DFT results

According to r2SCAN ΔSCF, an O atom (neighbours Ga at 1.80 Å (which has 4 O), Zn at 1.92 Å (4 O), Zn at 1.94 Å (2 O); 2.68 Å from the defect) at an O vacancy (charge 0; the missing O was bonded to 1 Ga and 2 Zn; nearest metals Zn at 1.4 Å, Zn at 1.6 Å, Ga at 1.6 Å, Zn at 3.5 Å and Ga at 3.6 Å) in low-density amorphous InGaZnO$_{4}$ (5.24 g/cm³) (remark: not checked against measurements; a learned potential made the glass) has an oxygen 1s core-level binding energy minus its mean value in the film without defects of -0.07 eV.